Computed values

| Crystal | Theory | Remark | Result |
|---|---|---|---|
| nitrogen-doped Cu2O with a dopant concentration of 10^16 cm⁻³, annealed at 875 °C after growth at 875 °C, an anion share of 0.95 and a hydrogen partial pressure of 10^0 bar | VASP (PBEsol) | hydrogen from H2 or its compound with the anion, whichever gives it the lower chemical potential | log₁₀ of the valence-band hole concentration in cm⁻³ 20.61 |
| MoS2 with 15% MoSe2, doped with 10^20.5 cm⁻³ Ta, grown at 850 °C with anion share 0.6 and 10^−3 bar of hydrogen, annealed at 775 °C | Our DFT code (r²SCAN) | hydrogen from H2 or its compound with the anion, whichever gives it the lower chemical potential | log₁₀ of the valence-band hole concentration in cm⁻³ 20.50; thermodynamic supersaturation -0.142 eV |
| solid solution of 32 mol% GaAs in GaP, Be-doped at a level of 10^19.3 cm⁻³, grown under hydrogen (10^−1 bar, 1000 °C, anion share 0.5) and thermally annealed at 550 °C | HSE (33% exact exchange) defect energies in mass action | - | log₁₀ of the valence-band hole concentration in cm⁻³ 19.30; thermodynamic supersaturation -0.195 eV |
| InSe, doped with 10^18.2 cm⁻³ Cd, grown at 650 °C with anion share 1 | VASP (PBEsol with hybrid band edges) | - | log₁₀ of the valence-band hole concentration in cm⁻³ 16.20 |
| WS2–MoS2 mixed crystal with 25% MoS2 and Nb impurities at a density of 10^20.6 cm⁻³ (growth conditions: 1025 °C, anion share 0.65) | VASP (PBEsol with hybrid band edges) | - | log₁₀ of the valence-band hole concentration in cm⁻³ 20.60; log10 dopant solubility [cm^-3] 20.42; thermodynamic supersaturation 0.179 eV |
| ZnTe, doped with 10^20.3 cm⁻³ Li and 10^20.3 cm⁻³ S, grown at 1000 °C with anion share 1 | HSE (33% exact exchange) defect energies in mass action | - | log₁₀ of the valence-band hole concentration in cm⁻³ 19.74; log10 of the number of compensating elementary charges per cm³ 19.44; log10 dopant solubility [cm^-3] 20.50; thermodynamic supersaturation -0.0358 eV |
| crystal of GaSe grown at anion share 1 and a temperature of 800 °C, with zinc doping of 10^18 per cm³ | VASP (PBEsol) | - | log₁₀ of the valence-band hole concentration in cm⁻³ 17.68; thermodynamic supersaturation -0.0839 eV |
| crystal of CuI grown at anion share 0.6 and a temperature of 225 °C, with lithium doping of 10^18.3 per cm³ | VASP (PBEsol with hybrid band edges) | - | log₁₀ of the valence-band hole concentration in cm⁻³ 18.49; log10 of the number of compensating elementary charges per cm³ 16.97 |
| Ge, doped with 10^19.63 cm⁻³ Ga, grown at 600 °C | Our DFT code (r²SCAN) | - | log₁₀ of the valence-band hole concentration in cm⁻³ 19.63; thermodynamic supersaturation -0.624 eV |
| crystal of SnS grown at anion share 0 and a temperature of 500 °C, with sodium doping of 10^19.6 per cm³ | Our DFT code (r²SCAN) | - | log₁₀ of the valence-band hole concentration in cm⁻³ 19.65; acceptor transition level relative to the VBM 0.00141 eV; log10 of the number of compensating elementary charges per cm³ 15.04; thermodynamic supersaturation -0.283 eV |
| zinc-doped GaSb with a dopant concentration of 10^20.05 cm⁻³, annealed at 400 °C after growth at 700 °C, an anion share of 0.6 and a hydrogen partial pressure of 10^−1 bar | VASP (PBEsol with hybrid band edges) | - | log₁₀ of the valence-band hole concentration in cm⁻³ 20.05; acceptor transition level relative to the VBM 0.0107 eV; log10 of the number of compensating elementary charges per cm³ 17.06; log10 dopant solubility [cm^-3] 20.36; thermodynamic supersaturation -0.187 eV |
| GaAs:Zn,S ([Zn] = 10^19.3 cm⁻³, [S] = 10^17.3 cm⁻³) grown at 1000 °C with anion share 0.68 | Our DFT code (r²SCAN) | - | log₁₀ of the valence-band hole concentration in cm⁻³ 19.30; log10 of the number of compensating elementary charges per cm³ 17.15; log10 dopant solubility [cm^-3] 20.82; thermodynamic supersaturation -0.423 eV |